Simulation summary

| Formula | Symmetry | System | Functional | Remark | E_form [eV] |
|---|---|---|---|---|---|
| La2Mn3ZnGe4 | P-4m2 | neutral lanthanum vacancy, 30-atom cell, from the pure elements | PET-OMat-S (machine-learned potential) | - | 3.79 |
| Cr4GeSe8 | F-43m | neutral selenium-on-chromium antisite, 26-atom cell, from the pure elements | PBEsol | - | 1.88 |
| Zr2Ni3Sn2 | R3m | neutral tin-on-zirconium antisite (13-fold site), 28-atom cell, from the pure elements | PET-OMAD-S (machine-learned potential) | - | 2.27 |
| Ti2Ru3Ga | P4/mmm | neutral ruthenium vacancy (next to 8 Ti), 24-atom cell, from the pure elements | HSE06 | doubtful: it includes the strain energy of another functional's geometry | 3.86 |